Compound, Space group, System, Functional, Remark, Result
H2KO3PTe, Cm, -, DFT-r2SCAN, doubtful, hole mass (harmonic mean over directions) 1.659 m_e
Ba2O6SnTi, Amm2, uniaxial strain ∥ [001]: -2%, DFT-r2SCAN, -, "hole mass (harmonic mean over directions) 1.205 m_e; energy relative to the unstrained cell 4.029 meV/atom; uniaxial stress, positive in tension -4.516 GPa"
KLaO6Ti2, Amm2, applied [100]–[001] shear of +2.25%, PBEsol+U, doubtful, hole mass (harmonic mean over directions) 1.237 m_e
ordered Mg0.2Zn0.8S, R3m, under 16 GPa, mBJ, -, hole mass (harmonic mean over directions) 0.636 m_e